Computed values

Compound; Case; Method; Remark; Result
interstitial H in amorphous In-Sn-Zn-O with an In:Sn:Zn atomic ratio of 3:1:2; 145-atom sample no. 2, Fermi level at the conduction band minimum, against ½H2; DD-PBE0; "a learned potential made the glass; not checked against measurements"; "formation energy at the most stable site (charge +1) -1.05 eV; formation energy at the most stable site (charge -1, counting only the hydride at -1) 0.66 eV"
SiN:H (Si-rich, amorphous, H content 13 at.%, model Si52N56H16); reaction Si-H + HBr → Si-Br + H2 of one molecule with one Si-H bond, at one 1.48 Å bond picked as typical, with the attacked Si bonded to 1 H, 2 N and 1 Si, and the leaving H to 1 Si; PBE0-D3(BJ) on r²SCAN+rVV10 geometries; "not checked against measurements; the glass is a bond-switching model; other bonds change too; the molecule is no longer intact at the start"; energy of the molecule beside the bond before it reacts (relative to the free gas and the empty glass) -0.39 eV
amorphous indium zinc oxide with an atomic In:Zn ratio of 2:1; "O atom (neighbours Zn at 1.93 Å (which has 4 O), Zn at 2.07 Å (3 O), In at 2.16 Å (6 O), In at 2.41 Å (6 O); 3.54 Å from the defect) at an O vacancy (charge 0; the missing O was bonded to 1 In and 2 Zn; nearest metals Zn at 1.7 Å, In at 1.8 Å, Zn at 2.4 Å, In at 3.5 Å and In at 3.5 Å)"; HSE06 ΔSCF on r²SCAN geometries; "not checked against measurements; a learned potential made the glass; includes a lasting rearrangement of the glass"; core-level O 1s binding-energy shift (relative to its element's mean in the defect-free film) -0.07 eV
Cl loss from NiCl2* to give NiCl* and Cl* on the Si-terminated (111) facet of NiSi2 already carrying 6.1 I adatoms per nm²; 1.15 nm² cell; optB88-vdW//rev-vdW-DF2; "the same calculation in rev-vdW-DF2 missed its lab check on clean surfaces' barriers; an adsorbed state may be short-lived; further bonds break past the saddle"; reverse activation barrier from the separately adsorbed products 0.39 eV
hydroxylated α-Al2O3(0001), with 15.3 bridging OH per nm²; "band of the bend of OH bonded to two Al and Hf (the lower in wavenumber of 2 such; 2 modes per cell) at the reacting site after the step O-H* + HfBr4 → O-HfBr3* + HBr, 1.4 nm² cell"; r²SCAN+rVV10; "such values missed their lab check in r2SCAN+rVV10; the product may have lower forms"; "harmonic wavenumber of the band's lowest mode 847 cm-1; harmonic wavenumber of the band's highest mode 879 cm-1; harmonic wavenumber (as seen by a field normal to the surface) 849 cm-1; harmonic wavenumber (as seen by a field parallel to the surface) 869 cm-1"
bare (-111) surface of monoclinic HfO2; intact adsorbed Sn(NMe2)4, coverage 0.76 per nm²; r²SCAN on r²SCAN+rVV10 geometries; -; shift of the vacuum level by the adsorbate (relative to the adsorbate-free surface) -0.38 eV
clean Si0.5Ge0.5(100)-p(2×2) with buckled dimers; O atom (bonded to C, and to Si of the surface) of intact adsorbed CO2, coverage 0.82 per nm²; r²SCAN+rVV10; one random arrangement of the alloy; "bond length O-C 1.37 Å; bond length O-Si (to the surface) 1.73 Å; height above the adsorbate-free surface's top heavy atom 1.1 Å"
a-In–Ga–Zn–O with cation ratio In:Ga:Zn = 2:1:2; "O atom (bonded to 2 In and 2 Ga; 2.79 Å from the defect) at interstitial H (charge -1; as a hydroxyl; nearest metals In at 2.6 Å, In at 2.6 Å, Zn at 2.8 Å, In at 2.9 Å and Zn at 3.1 Å)"; DFT-r2SCAN; "such values missed their lab check; a learned potential made the glass; it may ionize in a larger cell; metals trap two of the electrons, and in HSE06 such forms are almost never as stable as charge +1"; "quadrupole coupling C_Q of ¹⁷O 3.88 MHz; field-gradient asymmetry η 0.36"